Calculated properties

formula	space group	method	N(E) within ~0.2 eV of E$_{F}$ [states/eV per atom]
Al1 Pd6 Ta1	No. 123	r²SCAN	0.138